Computed values

Crystal; Space group; Case; Functional; Elastic shear modulus [GPa]; Modulus of elasticity in tension [GPa]
AlPdF5; Imma; spin-paired calculation; r2SCAN+rVV10; 19.2; 50.1